Simulation summary

B2GP-PLYP-D3(BJ)//ωB97X-D3(BJ) run on dissociative attachment process e + WCl5(NCO) → Cl + WCl4(NCO)⁻ in the gas phase (remark: not checked against measurements) finished: reaction threshold energy from thermochemistry at 0 K = -0.82 eV
r²SCAN+rVV10//rev-vdW-DF2 run on the reaction cyclo[C(CH2CH3)(O)CCHCHCHCH]* + O* → cyclo[C(CH2CH3)(O)CCCHCHCH]* + OH* on Mo(321) (remark: not checked against measurements) finished: Δ_rE for separately adsorbed species = 0.04 eV
rev-vdW-DF2//r²SCAN+rVV10 run on wurtzite ZnO(0001) surface hydroxylated with 5.6 OH/nm² at bridging sites, inhibitor layer of butanethiol (bound by BuSH + OH* → C4H9S* + H2O), 1.44 nm² surface unit cell (remark: r2SCAN+rVV10 missed its lab check on layers' densities and losses) finished: saturation uptake per unit area, until sites run out or further molecules gain over 1.0 eV less than the first = 5.5 molecules per nm²
HSE06 on r²SCAN+rVV10 geometries run on bilayer of PtSSe (S-Pt-Se from the bottom) on H-MoTe2 in AbA BcA stacking, sites labeled bottom to top, uppercase for anions and lowercase for cations, strained to the same lattice parameter (remark: not checked against measurements) finished: computed E_gap = 1.0 eV
HSE06 on r²SCAN geometries run on amorphous-phase Ga2O3, O atom (bonded to 3 Ga at 1.83 to 2.02 Å), undefected host, quenched structure no. 1 (remark: such values missed their lab check; a learned potential made the glass) finished: ¹⁷O quadrupole coupling constant (C_Q) = 5.10 MHz
rev-vdW-DF2//r²SCAN+rVV10 run on amorphous Al2O3 with 7.2 OH per nm², tricarbonyl(cycloheptatriene)molybdenum adsorbed on a full inhibitor layer of acetic acid (bound by AcOH + OH* → C2H3O2* + H2O; 5.4 per nm²), less one molecule per cell,, 1.11 nm² cell (remark: not checked against measurements; one patch of a glass that a learned potential made; the reference layer relaxed to a lower form; the slab has a lower form) finished: non-dissociative adsorption energy (negative if bound) = -0.73 eV
LAK on r²SCAN geometries run on amorphous InGaZnO4 of low density (5.24 g/cm³), O atom (bonded to 3 In and 1 Zn; 2.85 Å from the defect) at an O vacancy (charge 0; the missing O was bonded to 2 In and 2 Zn; nearest metals In at 1.5 Å, Zn at 2.3 Å, In at 2.3 Å, Zn at 3.3 Å and Ga at 3.4 Å) (remark: such values missed their lab check; a learned potential made the glass) finished: ¹⁷O quadrupole coupling constant (C_Q) = 2.33 MHz
r²SCAN+rVV10 run on bare Cu(111), full inhibitor layer of butanethiol (bound by BuSH → C4H9S* + ½ H2), 1.48 nm² cell, 6.1 molecules per nm² (remark: this method missed its lab check on layers' densities and losses) finished: average ΔE of reaction per molecule = -1.55 eV, ΔE for re-adding the most weakly bound molecule to the layer = -1.77 eV
HSE06 on r²SCAN geometries run on amorphous 4:1:1 indium-gallium-zinc oxide, Zn atom (bonded to 4 O; to 5 O without the defect; 2.74 Å from the defect) at an O vacancy (charge +2; the missing O was bonded to 2 In, 1 Ga and 1 Zn; nearest metals Ga at 2.3 Å, In at 2.3 Å, In at 2.5 Å, Zn at 2.7 Å and In at 3.6 Å) (remark: such values missed their lab check; a learned potential made the glass; includes a lasting rearrangement of the glass) finished: zinc-67 quadrupolar coupling C_Q = 26.8 MHz
PBEsol ΔSCF on r²SCAN geometries run on diamond-cubic Ge (space group Fd-3m, no. 227), (As_Ge–H_i) defect complex, at the measured lattice, charge 0, atom: Ge with 1 H at 1.60 Å, 3 Ge at 2.42 Å and 1 As at 3.05 Å, 1.6 Å from the defect (remark: such values missed their lab check; one k-point can split like atoms by about 0.3 eV) finished: Ge 2p binding energy shift with respect to the pristine bulk = -0.23 eV
CCSD(T)//ωB97X-D3(BJ) run on O⁺ fragment ion production via e⁻ + CrO2H2 → Cr(O)H2 + O⁺ + 2e⁻ in the gas phase (remark: not checked against measurements; some of this molecule's thresholds have a large triples correction; spin-contaminated) finished: reaction threshold energy from thermochemistry at 0 K = 18.87 eV
ωB97M-V//ωB97X-D3(BJ) run on the gas-phase dissociation SI⁺ → S + I⁺ (remark: not checked against measurements) finished: ΔE of dissociation at 0 K = 3.42 eV